Computed values

1. Pt5NiCu6 in Immm, (001) surface, 11.4 Å film: PBEsol vacuum work function 5.4 eV
2. Hf₄GaAsN₂(112̄0) in P6̄m2, 6.6 Å slab: HSE06 vacuum work function 3.4 eV
3. FePt2Zn in P4/mmm, (110) surface, 3.9 Å film: HSE06 vacuum work function 4.8 eV
4. Mg₂Zn₂Al, (100) thin film, ≈13-Å-thick layer, indices in the ordered crystal's lattice basis: mBEEF vacuum work function 3.9 eV
5. half-Heusler TiRhSb(1 1 0), 6.4 Å slab: r2SCAN vacuum work function 4.2 eV
6. NbW₂Mo₄(1 1 0) in Fmmm, 6.4 Å slab: LDA vacuum work function 4.0 eV
7. CaLa₂Pt₂(1 0 0) in P4/mbm, 11.9 Å slab: HISS+SOC vacuum work function 2.8 eV
8. NbRhAl₂, (110) thin film, around 8 Å in thickness, indices relative to the ordered structure's axes, outermost Al exchanged for Co: r2SCAN (remark: doubtful) vacuum work function 4.4 eV
9. Sc₅As₄Se(1 1 0) in I4/m, 12.1 Å slab: HSE06 vacuum work function 3.7 eV
10. ThIrBi, (110) thin film, around 7 Å in thickness: r2SCAN vacuum work function 3.6 eV
11. Zr4GeC2S in P-6m2, (11-20) surface, 6.7 Å film: r²SCAN+D3(BJ) vacuum work function 3.1 eV
12. W₅Ag₂(1 1 0) in C2/m, 13.1 Å slab: HISS vacuum work function 4.6 eV
13. MnTe₂ (manganese ditelluride) in Pa3̄, (0 0 1) face, 12.6 Å slab: PBEsol vacuum work function 4.5 eV
14. MgSc₄Al₅(1 0 1) in P4/mmm, 12.5 Å slab: LDA vacuum work function 3.7 eV
15. La₄YGa₅(1 1 0) in P4/mmm, 10.3 Å slab: r²SCAN+SOC vacuum work function 2.9 eV
16. WMoC(101̄0) in P3̄m1, 5.3 Å slab: r²SCAN+SOC vacuum work function 3.8 eV